DFT results

Ru(0001)/WSSe monolayer (Se side down) contact by r²SCAN+rVV10 => unrelaxed work of separation 1.19 J/m², spacing 2.48 Å, work function of the contact 5.16 eV, change of vacuum level on adding the sheet -0.203 eV
CdBr<sub>2</sub>/phosphorene vdW heterojunction by r²SCAN+rVV10 with HSE06 band edges => electron barrier from the lower sheet into the upper 0.308 eV
CuTe(001) (Pmmn)/MoO<sub>3</sub>(100) (Pnma) by r²SCAN+rVV10 with HSE06 band edges (remark: this method failed a lab check: a barrier's change between two metals on one substrate) => electron barrier 0.317 eV, hole barrier 2.89 eV
YI<sub>3</sub>(0001) (R-3)/Cu<sub>2</sub>WS<sub>4</sub>(001) (I-42m) by r²SCAN+rVV10 with HSE06 band edges => valence offset (film less substrate) -0.426 eV, conduction offset (film less substrate) 0.653 eV
MgS(100) (Fm-3m) on Dy<sub>2</sub>O<sub>3</sub>(110) (Ia-3) by r²SCAN+rVV10 => work of separation 0.807 J/m², shortest distance across 2.00 Å, interface dipole 1.56 eV
SiC(111)B (F-43m) on MoTe<sub>2</sub>(0001) (P6<sub>3</sub>/mmc) by r²SCAN+rVV10 => work of separation 0.689 J/m², shortest distance across 2.64 Å, interface dipole 0.664 eV
Pb(100) (Fm-3m)/Si<sub>3</sub>Ge(112) (P-4m2) [diamond structure (110)], lattice match 2 by r²SCAN+rVV10 with HSE06 band edges (remark: this method failed a lab check: a barrier's change between two metals on one substrate) => electron barrier 0.618 eV, hole barrier 0.207 eV
R-3m Ba2NF(10-14) on Pm-3m TlCl(110) by r²SCAN+rVV10 with HSE06 band edges => valence offset (film less substrate) 1.61 eV, conduction offset (film less substrate) 1.18 eV
ZrGe on SiGe(110) by DFT (r2SCAN) => interface energy 1.19 J/m²
CaCu6Ge2 in Cmcm by DFT (r2SCAN) => density 6.74 g/cm³, energy above competing phases 143 meV/atom, cohesive energy 3.78 eV/atom, states at Fermi level 0.28 per eV per atom
interface of β-(Al<sub>x</sub>Ga<sub>1−x</sub>)<sub>2</sub>O<sub>3</sub> (x = 0.375) with β-AlIn<sub>x</sub>Ga<sub>1−x</sub>O<sub>3</sub> (x = 0.25) on β-Al<sub>0.75</sub>Ga<sub>1.25</sub>O<sub>3</sub>(001) by a dielectric-dependent hybrid+SOC (remark: this method failed a lab check: barrier for holes) => hole barrier from the first layer into the second 0.0526 eV
ZrSi<sub>2</sub>(001) (Cmcm)/ZrSiO<sub>4</sub>(110) (I4<sub>1</sub>/amd) by r²SCAN+rVV10 with HSE06 band edges (remark: this method failed a lab check: a barrier's change between two metals on one substrate) => electron barrier 1.38 eV, hole barrier 5.10 eV
YGe<sub>3</sub>(010) (Cmcm)/RbHoSe<sub>2</sub>(10-14) (R-3m), lattice match 2 by r²SCAN+rVV10 with HSE06 band edges (remark: this method failed a lab check: a barrier's change between two metals on one substrate; 4f levels left out) => electron barrier 0.222 eV, hole barrier 2.34 eV
P63/mmc LiO(10-12) on P42/mnm SnO2(100) by r²SCAN+rVV10 => work of separation 1.92 J/m², shortest distance across 1.81 Å, interface dipole -2.26 eV
PtGe on AlGaSb2(110) by DFT (r2SCAN) => interface energy 0.177 J/m²
Na(110) (Im-3m) on Pd(111) (Fm-3m), lattice match 3 by r²SCAN+rVV10 => work of separation 1.90 J/m², shortest distance across 2.66 Å, contact potential -2.40 eV
CdCN<sub>2</sub>(01-12) (R-3m) on LuNiSb(110) (F-43m) by r²SCAN+rVV10 => work of separation 1.47 J/m², shortest distance across 2.10 Å, interface dipole 0.0746 eV
Fm-3m Cu(110) on Fm-3m Rb2SnCl6(111), fit 3 by r²SCAN+rVV10 (remark: this method failed a lab check: work of separation) => work of separation 0.949 J/m²
MoTe<sub>2</sub>/Mo<sub>x</sub>W<sub>1−x</sub>Te<sub>2</sub> (x = 0.75) vdW heterojunction by r²SCAN+rVV10 with HSE06 band edges => electron barrier from the lower sheet into the upper -0.0678 eV
InGaAs<sub>2</sub>(100) (P-4m2) [zincblende (110)] on Ba<sub>2</sub>NF(10-14) (R-3m) by r²SCAN+rVV10 => work of separation 0.843 J/m², shortest distance across 2.17 Å, interface dipole 2.53 eV
Fd-3m TiW(110) [bcc (110)] on P31c Si3N4(10-10) by r²SCAN+rVV10 => shortest distance across 2.03 Å, interface dipole -1.18 eV
Cu(100) (Fm-3m) on K<sub>2</sub>PtS<sub>2</sub>(001) (Immm) by r²SCAN+rVV10 (remark: this method failed a lab check: work of separation) => work of separation 0.518 J/m²
Mn<sub>2</sub>Au(001) (I4/mmm)/Si(111) (Fd-3m) by r²SCAN+rVV10 with HSE06 band edges (remark: this method failed a lab check: a barrier's change between two metals on one substrate) => electron barrier 0.682 eV, hole barrier 0.433 eV
Fm-3m SrCl2(111) on Fd-3m Si(111) by r²SCAN+rVV10 with HSE06 band edges => valence offset (film less substrate) -3.64 eV, conduction offset (film less substrate) 1.89 eV